Calculated properties

Task: estimate the DFT-r2SCAN result for LaPtAuAl5 (Imm2, No. 44).
Answer: L* 81, CIELAB a* 0.00, colour coordinate b* -2 and chroma in the CIE L*a*b* colour space 2

Q: What does DFT-r2SCAN give for FePt (Pmma, No. 51)?
A: The L* is 82, the CIELAB a* is -2, the colour coordinate b* is 2 and the chroma in the CIE L*a*b* colour space is 3.

Task: estimate the r2SCAN+rVV10 result for Ba3Pd4Bi2Sb2 (P-3m1).
Answer: L* 72, CIELAB a* 0.00, colour coordinate b* 7 and chroma in the CIE L*a*b* colour space 7

Task: estimate the r2SCAN+rVV10 result for Ca4Sb2N (I4/mmm, No. 139).
Answer: L* 47, CIELAB a* -4, colour coordinate b* -17 and chroma in the CIE L*a*b* colour space 17

Q: What does r2SCAN+rVV10 give for CsBa2SnS4 (Cmcm, No. 63)?
A: The L* is 42, the CIELAB a* is 0.00, the colour coordinate b* is -7 and the chroma in the CIE L*a*b* colour space is 7.

Q: What does DFT-r2SCAN give for Hf4CAs2N (P-3m1, No. 164)?
A: The L* is 74, the CIELAB a* is 2, the colour coordinate b* is 3 and the chroma in the CIE L*a*b* colour space is 4.

Q: What does DFT-r2SCAN give for NbVGeC (P-3m1, No. 164)?
A: The L* is 76, the CIELAB a* is 2, the colour coordinate b* is 3 and the chroma in the CIE L*a*b* colour space is 4.

Q: What does DFT-r2SCAN give for LiCaSnN (I4mm)?
A: The L* is 69, the CIELAB a* is 16, the colour coordinate b* is 6 and the chroma in the CIE L*a*b* colour space is 17.